First-principles data

Compound & Space group & Functional & Reflectivity at 450 nm [%] & Reflectivity at 550 nm [%] & Reflectivity at 633 nm [%] & Reflectivity at 650 nm [%] \\
\hline
SrAuAs$_{2}$ & Cmcm, orthorhombic & r²SCAN & 36 & 41 & 50 & 52 \\
Sc6C2Bi3 & I4/mmm & r²SCAN & 44 & 41 & 40 & 40 \\
Sr2Zn2In & C2/c & r²SCAN & 54 & 64 & 68 & 69 \\
Ca2PdH6 & I4/mmm & r²SCAN & 31 & 62 & 64 & 64 \\
La$_{2}$Ir$_{4}$GeAs$_{3}$ & P-4m2, tetragonal & r²SCAN & 43 & 42 & 45 & 46 \\
CaAu$_{2}$Ga$_{5}$ & C2/m, monoclinic & r²SCAN & 68 & 68 & 68 & 68 \\
LaAg$_{6}$Zn$_{2}$ & P4/mmm, tetragonal & r²SCAN & 71 & 74 & 78 & 79 \\
Ti4SnC2 & R-3m & r²SCAN & 46 & 40 & 46 & 47 \\
LaPdSb & P63mc & r2SCAN+rVV10 & 41 & 47 & 54 & 55 \\
Mg2Ni2RhZn5 & P4/mbm & r²SCAN & 43 & 52 & 53 & 53 \\
Ag₄AuTe₅ & No. 87 & r2SCAN+rVV10 & 27 & 57 & 79 & 81 \\
FrPd$_{2}$Cl$_{8}$ & P2/m, monoclinic & r2SCAN+rVV10 & 29 & 35 & 33 & 33 \\
KMg$_{4}$Mn$_{6}$O$_{15}$ & Im-3m, cubic & r2SCAN+U & 16 & 10 & 7 & 6 \\
Ca3Au4Al2 & C2/m & r²SCAN & 60 & 58 & 61 & 62 \\
Nb4As3 & Cmcm & r²SCAN & 49 & 52 & 54 & 54 \\
TiNbIn & P6$_{3}$/mmc, hexagonal & r²SCAN & 51 & 58 & 57 & 57 \\
Ca$_{2}$Cu$_{2}$Si$_{3}$ & Cmcm, orthorhombic & r²SCAN & 48 & 41 & 37 & 37 \\
Zr$_{2}$Ru & P4/mmm, tetragonal & r²SCAN & 52 & 55 & 58 & 59 \\
ordered Ba$_{0.5}$Sr$_{0.5}$Pt$_{5}$ & Pmmm, orthorhombic & r²SCAN & 62 & 64 & 62 & 62 \\
LaIn$_{2}$Ge & P4/mmm, tetragonal & r²SCAN & 67 & 70 & 73 & 72 \\
AgGaAl2 & C2/c & r²SCAN & 79 & 78 & 79 & 79 \\
YMg$_{5}$Ag$_{6}$ & P2/m, monoclinic & r²SCAN & 72 & 76 & 76 & 75 \\
SrRu$_{2}$P$_{2}$ & I4/mmm, tetragonal & r²SCAN & 43 & 38 & 45 & 47 \\
ScAl$_{2}$ & P6$_{3}$/mmc, hexagonal & r²SCAN & 54 & 58 & 59 & 59 \\
Ba$_{2}$Ir$_{3}$PdSn$_{4}$ & P-4m2, tetragonal & r²SCAN & 42 & 52 & 55 & 56 \\
Ca$_{2}$Pd$_{6}$BiSb & C2/m, monoclinic & r²SCAN & 52 & 56 & 60 & 61 \\
Ru$_{2}$PtGa$_{4}$ & I4/mmm, tetragonal & r²SCAN & 46 & 47 & 54 & 56 \\
WRh$_{2}$Pt & Ama2, orthorhombic & r²SCAN & 65 & 62 & 61 & 61 \\
Ca$_{2}$Au$_{3}$Zn$_{4}$Ga & P-4m2, tetragonal & r²SCAN & 71 & 75 & 77 & 77 \\
LaY$_{2}$P$_{3}$ & Immm, orthorhombic & r²SCAN & 34 & 33 & 35 & 36 \\
Ba$_{3}$Zn$_{2}$Ge$_{3}$ & Cmcm, orthorhombic & r²SCAN & 55 & 53 & 52 & 52 \\
Y$_{2}$CuSi$_{3}$ & Imm2, orthorhombic & r²SCAN & 48 & 48 & 49 & 50 \\